Q: What does HSE06 give for an O vacancy near the interface of Al2O3 on As-terminated In0.5Ga0.5As(001) (2.8 Å into the amorphous Al2O3 from interface 1, the upper As-terminated (001) face of In0.5Ga0.5As against Al2O3) (remark: one site in one model; shallow levels aren't counted)?
A: The charge state stable throughout the band gap of In0.5Ga0.5As is 0.00 e.